Formula & Symmetry & System & Method & Result \\
\hline
NiAs-type vanadium monophosphide & - & - & DFT-r2SCAN & maximum local magnetic moment 1.14 μ_B; volume magnetization μ$_{0M}$ 0.00 T; Fermi-level spin polarization magnitude 0.0 %; lowest energy among non-FM spin configurations, referenced to FM -61 meV per magnetic atom \\
tetragonal antimonyl bromide & P4/nmm & - & DFT-r2SCAN & calculated density 5.80 g/cc; E$_{coh}$ 3.29 eV per atom \\
LiBaAs & P-6m2 & - & r2SCAN+rVV10 & V/N 26.8 Å³/atom \\
tetragonal beryllium arsenide & I$\bar{4}$2d & - & mBJ & computed mBJ band gap indirectness (E$_{dir}$ − E$_g$) 0.00 eV \\
hexagonal Cd$_2$Sr & P6$_3$/mmc & - & anisotropic Eliashberg theory in PBEsol & superconducting transition temperature from anisotropic Eliashberg theory 0.2 K \\
triclinic In$_3$P$_3$S$_4$Sn$_4$ & P1 & - & DFT-r2SCAN & low-frequency dielectric constant 23.6 \\
hexagonal B$_2$Co$_3$Hf & P6/mmm & wavelength: 633, thickness: 10 & DFT-PBEsol & smallest eigenvalue of the plasma frequency tensor 2.75 eV; second-largest principal plasma energy ħω_p as a fraction of the largest 0.41; reflectivity R(λ = 633 nm) 59 %; −ε$_1$/ε$_2$ at 633 nm 0.25; lightness index L* 80; colour coordinate a* -1 \\
monoclinic BrCl$_4$Rb & C2/m & - & r2SCAN+rVV10 & computed band-gap energy 2.57 eV \\